Task: estimate the SCAN+rVV10 result for the (001) surface of Sc2MoO6 (P42/mnm) (18.5 Å film) (remark: doubtful: it includes the strain energy of another functional's geometry).
Answer: surface energy σ 1.6 J/m²

Q: What does PBEsol give for TaW2Mo (P4mm)?
A: The electronic density of states near the Fermi level (within about 0.2 eV) is 0.414 states/eV per atom, the mean Fermi velocity ⟨vF⟩ is 7.529 10⁵ m/s, the G_Hill is 127.5 GPa, the Hill Young's modulus EH is 332.6 GPa, the c11 is 484.3 GPa and the c12 is 185.3 GPa.

Task: estimate the r²SCAN result for the (110) facet of Cu₂YMg (Fm-3m, #225) (9.3 Å film).
Answer: computed E_gap 0.0 eV

Q: What does PBEsol give for the (001) surface of RuBiO4 (P21/c) (3.7 Å film)?
A: The work function Φ is 4.9 eV.

Task: estimate the HSE06 result for a (001)-cut slab of Sn₂In₂Mg₅ (about 12 Å thick (on the ordered crystal's own axes), with Ga for the outermost In).
Answer: work function Φ 3.7 eV

Task: estimate the r²SCAN result for Ga substituting for Zn in Nb3Zn (Pm-3n) (1 in 8).
Answer: a 5.150 Å, mean dopant–neighbour distance over the 12 closest atoms 2.873 Å and change in average atomic volume 0.137 %

Task: estimate the PBEsol result for a S atom occupying an O lattice site (site 2 of 2) in a sheet of ScOI (1 in 8) (remark: doubtful).
Answer: electron affinity χ 3.9 eV

Task: estimate the MGGAC result for Al₆Zn₂Ni (P-62m, #189).
Answer: electronic density of states near the Fermi level (within about 0.2 eV) 0.240 states/eV per atom

Task: estimate the PBEsol result for the (110) facet of FeYF₆ (Fm-3m, #225) (8.7 Å film).
Answer: max. atomic spin moment ms 3.828 Bohr magnetons

Task: estimate the r²SCAN result for Ga₆ScY₂ (P-31m, #162).
Answer: electronic density of states near the Fermi level (within about 0.4 eV) 0.434 states/eV per atom

Q: What does PBEsol+D3 give for the (010) facet of InHg₂CuSe₄ (Cm, #8) (10.5 Å film)?
A: The electron affinity χ is 4.3 eV.

Task: estimate the HSE06+D3 result for a nanosheet of AgScP₂Se₆ (P-31c, #163) (2 layers).
Answer: VBM depth below vacuum 6.3 eV

Task: estimate the PBEsol result for Zn₂HfSc (P4/mmm, #123).
Answer: incompressibility 103 GPa

Task: estimate the HSE06 result for Sn₄FeMn (I422, #97).
Answer: computed E_gap 0.0 eV

Task: estimate the TPSS result for a neutral Pt-site vacancy (next to 6 Se) in Pt₂Sn₂SSe₇ (P1, #1) (36-atom cell).
Answer: computed max. energy gap near EF 0.499 eV and computed highest occupied to lowest unoccupied eigenvalue gap 0.499 eV

Q: What does HSE06 give for a Sn atom occupying a Pd lattice site in GaCuPdO₄ (Imma, #74) (1 in 4)?
A: The energy of substitution is -3.3 eV.